First-principles data

transition-state theory on rev-vdW-DF2//r2SCAN+rVV10 run on TiN(111), with a full layer of O in the places of the next N, and H on one O in three, reaction Ru(cymene)(chd) → Ru(cymene)* + chd (with further changes of bonds; Ru(cymene)(chd) = (1,3-cyclohexadiene)(p-cymene)ruthenium), 0.93 nm² cell, gas at 10 Pa (remark: not checked against measurements; other bonds change too; with estimated vibrations) finished: Arrhenius activation energy for desorption of the gaseous product at 250 °C = 0.50 eV, log10 k_des (k_des in s⁻¹) for the gaseous product at 250 °C = 8.6
transition-state theory on optB88-vdW//r2SCAN+rVV10 run on clean (111) facet of Cu, reaction Ru(chd)(CO)3 → Ru(CO)3* + chd* (Ru(chd)(CO)3 = tricarbonyl(1,3-cyclohexadiene)ruthenium) at a full inhibitor layer of pyridine (bound by pyridine → C5H4N* + ½ H2; 4.7 per nm²), less one molecule per cell,, supercell area 1.48 nm², p_gas = 10 Pa (remark: not checked against measurements; a by-product's leaving isn't counted; from a constrained structure, not a true saddle; the inhibitors move aside, over an unknown barrier; with estimated vibrations) finished: log10 of net reaction events per site per second at 150 °C, disregarding competing reactions = -25.0, log10 of net reaction events per site per second at 250 °C, disregarding competing reactions = -20.3, log10 of net reaction events per site per second at 350 °C, disregarding competing reactions = -17.0